DFT results

formula, space group, system, expt., functional, calculated band gap [eV]
Cu2ZnGeSTe3, Amm2, -, -, WC, 0.00
NaC9H7O7, P-1, -1.5% uniaxial strain along [001], -, HSE06, 4.38
Ag2ZnCl4, C2, -, -, MVS, 3.07
Cs2SnPbSe6, P1, ε_biax = +2% in the (001) plane, -, MN15, 2.61
Pt3S2Te2Se2, -, "two-dimensional crystal, under an in-plane biaxial strain of +1%", -, PBE0@PBE, 1.96
Ni5CuAl4, P4/mmm, on the lattice of Ni5CuGa4, -, r2SCAN, 0.00
CaLa2Ag6, P6/mmm, -1.6% uniaxial deformation along [11-20], -, PBEsol, 0.00
cotunnite-type stannous chloride, Pnma, -, band gap = 3.9 eV, GW (G0W0 from LDA), 3.96
germanium disulfide, I-42d, -, "GeS2 (amorphous): optical gap = 3.07 eV (298 K, Tauc gap)", HSE06, 3.78
C4H4N8, P2_1/c, -, -, optB88-vdW, 2.38
Fe5Pb, Cmmm, -, -, PBEsol, 0.00
Hf3ZrC2S2, P-3m1, -, -, vdW-DF-cx, 0.00